Simulation summary

## wurtzite AlN [P63mc], Au on Al's site, charge -2
HSE06 hybrid DFT results
remark: from a small supercell, whose images affect the defect strongly
distance from Au to N (the nearest N): 2.20 Å
stretching force constant between Au and N (the nearest N): 5.1 eV/Å²
distance from Au to N (the 2nd to 4th nearest N): 2.25 Å
stretching force constant between Au and N (the 2nd to 4th nearest N): 4.7 eV/Å²